DFT results

Ag3 As1 S4 (Pmn2_1), hole transport / r²SCAN with spin–orbit coupling (remark: The undoped crystal's own electrons and holes change the coefficient by 10 μV/K or more up to 10¹⁹ per cm³ at 900 K, and the second set's often at heavier doping and lower temperature too. Those values hang on the gap, and on giving electrons and holes the same relaxation time. r2SCAN usually makes a gap too narrow. HSE06 gives these bands a gap of 1.56 eV) / Seebeck coefficient at 300 K (doping 1e+18 per cm³) 583 μV/K / Seebeck coefficient at 300 K (doping 1e+19 per cm³) 386 μV/K / Seebeck coefficient at 300 K (doping 1e+20 per cm³) 202 μV/K / Seebeck coefficient at 300 K (doping 1e+21 per cm³) 72 μV/K
Mg3 Mn1 Ni3 O8 (R-3m) / r²SCAN+U / mean phonon frequency (Mg) 337 cm-1 / mean phonon frequency (Ni) 227 cm-1 / mean phonon frequency (Mn) 361 cm-1 / mean phonon frequency (O) 458 cm-1
Al2 As1 Bi1 (I-42d) / r²SCAN+rVV10 and r²SCAN / elastic constant (C11) 91.6 GPa / elastic constant (C12) 44.2 GPa / elastic constant (C13) 45.4 GPa / elastic constant (C33) 90.2 GPa / elastic constant (C44) 45.0 GPa / elastic constant (C66) 43.8 GPa
alpha-BP3N6 / r²SCAN / highest polar longitudinal frequency 1403 cm-1
Al1 In1 S3 (Cmc2_1), electrons in the conduction band / HSE06 with spin–orbit coupling / highest power factor over relaxation time (300 K) 6.3 ×10¹⁰ W/(m K² s) / highest power factor over relaxation time (600 K) 17 ×10¹⁰ W/(m K² s) / highest power factor over relaxation time (900 K) 34 ×10¹⁰ W/(m K² s)
YAl7N8 (Cm) / r²SCAN (remark: signs depend on the cell's orientation) / piezoelectric strain coefficient (d31) -0.5 pC/N / piezoelectric strain coefficient (d32) 1.5 pC/N / piezoelectric strain coefficient (d33) -0.7 pC/N / piezoelectric strain coefficient (d35) -4.2 pC/N
gamma-Nb4N3 / r²SCAN / formation energy -1.14 eV per atom
F8 Sc2 Zn1 (C2/m) / r²SCAN / static dielectric constant 8.8
ferroelectric SrBi2Nb2O9 / r²SCAN / mean on site force constant (Sr) 126 N/m / mean on site force constant (Bi) 185 N/m / mean on site force constant (Nb) 483 N/m / mean on site force constant (O) 183 N/m
half-Heusler TiPtGe (F-43m), 600 K / r²SCAN / frequency below which heat is carried (50%) 56 cm-1 / frequency below which heat is carried (90%) 123 cm-1
Be2 N3 P1 (Cmc2_1) / r²SCAN / electron Frohlich coupling 0.900 / electron polaron binding 119 meV / electron polaron mass 0.68 m_e / hole Frohlich coupling 1.21 / hole polaron binding 160 meV / hole polaron mass 1.3 m_e
Ni1 Pd3 Si4 (P2_1/m) / r²SCAN / mean on site force constant (Ni) 130 N/m / mean on site force constant (Pd) 155 N/m / mean on site force constant (Si) 142 N/m
F4 K2 Zn1 (I4/mmm), electrons in the conduction band / r²SCAN with spin–orbit coupling / Seebeck coefficient at 900 K (doping 1e+18 per cm³) -554 μV/K / Seebeck coefficient at 900 K (doping 1e+19 per cm³) -357 μV/K / Seebeck coefficient at 900 K (doping 1e+20 per cm³) -172 μV/K
Al1 In2 Sb3 (I-4m2) / r²SCAN+rVV10 and r²SCAN / strongest infrared line 292 cm-1 / strongest infrared line's intensity 403 km/mol / total infrared intensity 953 km/mol / highest polar longitudinal frequency 316 cm-1
Ag2HgGeTe3S (Cm), holes / HSE06 with spin–orbit coupling / highest power factor over relaxation time (with a coefficient of at least 100 microvolt per K, 300 K) 4.0 ×10¹⁰ W/(m K² s) / highest power factor over relaxation time (with a coefficient of at least 100 microvolt per K, 600 K) 25 ×10¹⁰ W/(m K² s)
Ce1 S1 Se2 (P2_1/m), 300 K / r²SCAN+rVV10 / median free path (heat carriers) 16 nm / median speed (heat carriers) 1.6 km/s / median lifetime (heat carriers) 9.7 ps